The C_N–O_N pair in c-boron nitride (q = 0) was studied in DFT-r2SCAN, where its Bader charge on a single B atom at 1.0 Å from the defect centre equals 2.11 e, its mean Bader charge per atom for 2 B atoms lying 2.0 Å from the defect center equals 2.10 e, its mean Bader charge per atom for 2 B atoms lying 2.1 Å from the defect center equals 2.23 e, its net Bader charge of one boron atom located 2.7 Å from the center of the defect, for the lower-valued of 2 kinds of site there equals 2.09 e, its B QTAIM charge (single atom, 2.7 Å from the defect centre, higher-valued of 2 site types there) equals 2.23 e and its mean Bader charge per atom for 2 N atoms lying 2.8 Å from the defect center equals -2.20 e.

Within r2SCAN on r2SCAN+rVV10 geometries, a B atom (in BCl2; bonded to 2 Cl, and to Si of the surface) of reacted BCl3 (split into BCl2 (on Si) and Cl (on Si)) on unpassivated silicon (100) in the p(2×2) tilted-dimer structure (0.85 nm⁻² coverage) (remark: other products may be lower; less sure, as electrons probably drifted into a level that the hole pulls down) is found to have a final-state partial charge on B from Bader analysis, including the charge of the core hole of -0.19 e and a ΔN_Bader of the adsorbate (core-hole state minus ground state, overestimates charge transfer) of 0.78.

B on C's site at the stacking fault (4,1) on (0001) in SiC in P63mc (4H polytype, Zhdanov numbers counted towards the Si face, charge -1) was studied in r2SCAN (VASP), where its net atomic charge of B from Bader analysis, site nearest the fault plane equals -2.6 e, its minimum B–Si separation for the site nearest the fault plane equals 1.903 angstrom, its off-site shift Δr(B) at the site closest to the fault equals 0.00 angstrom, its Q_Bader(B), far from the fault equals -2.6 e, its d_min(B–Si) far from the fault equals 1.905 angstrom and its off-center displacement of B far from the fault equals 0.01 angstrom.